[r2SCAN+rVV10] LiNbCl6 (R-3): me* (DOS) = 4.3 m₀, electron effective density of states (Nc) at 300 K = 2.2e+20 cm^-3, energy offset of the second conduction band from the first = 0.13 eV, mh = 2.6 m₀, valence band DOS mass = 6.2 m₀, Nv at 300 K = 3.9e+20 cm^-3
[DFT (r2SCAN)] Li5Cu3O6 (P1): me* (DOS) = 2.9 m₀, electron effective density of states (Nc) at 300 K = 1.2e+20 cm^-3, energy of the next same-spin conduction band above the lowest conduction band = 0.32 eV, mh = 11 m₀, valence band DOS mass = 12 m₀, Nv at 300 K = 1.1e+21 cm^-3
[DFT (r2SCAN)] tetragonal BaRhZn2In intermetallic (P4/mmm): Bader volume averaged over Ba sites = 28.6 Å3, Bader volume averaged over Rh sites = 23.5 Å3, Bader volume averaged over Zn sites = 21.9 Å3, Bader volume averaged over In sites = 27.4 Å3
[r2SCAN+U] CaEu2Cu2O6 (C2/c): E_form = -2.33 eV per atom